Computed values

With HSEsol, we obtain for Hf1 O4 V1 (space group P-421m) a largest spin moment on one atom of 0.995 μB. With SevenNet-0 (machine-learned potential), we obtain for Nb1 O12 Rb4 Ta3 (space group Im-3m) (remark: without LO-TO splitting) a highest zone-center phonon of 811 cm-1. With HSE06 hybrid DFT, we obtain for Fe1 In1 Ru1 Ta1 (space group F-43m) a calculated band gap of 1.16 eV. Calculations on B2 PtTi (at 16 GPa) with HSE03 yield a calculated band gap of 0.00 eV.